Calculated properties

At the r2SCAN+rVV10 level, Cu2MnGeTe4 (space group I-42m) shows a net magnetic moment μ of 0.00 μB/atom.